Calculated properties

Crystal; Symmetry; Method; Result
monoclinic Ag2IrO6Sr2; C2/m; r²SCAN; "calculated least direct gap 0.44 eV; calculated band gap with spin-orbit coupling 0.44 eV"
ScCu2Zn2; I4/mmm; r²SCAN; resistivity times mean free path along worst axis 10.4 ×10⁻¹⁶ Ω m²